When Sc,F-codoped polar orthorhombic Hf0.5Zr0.5O2 (Pca2₁) with Sc on 3.12% of cation sites and F on 1.56% of anion sites (stress-free, one quasi-random Zr16Hf15ScO63F cell) is calculated with r2SCAN+rVV10 (remark: not checked against measurements), the mean optical permittivity is 4.86.